Calculated properties

B2O3 (space group P61), window: 830 1150 by r²SCAN -> strongest IR peak position (830–1150 cm⁻¹) 848 1/cm, integrated intensity of the strongest infrared band in the 830–1150 cm⁻¹ region 906 km/mol per formula unit, volume-normalised total infrared band strength in the range 830–1150 cm⁻¹ 54.05 km/mol per Å³, fraction of the full-spectrum IR intensity in the strongest line between 830 and 1150 cm⁻¹ 17 %, maximum zone-center phonon frequency without the nonanalytic correction 1276 1/cm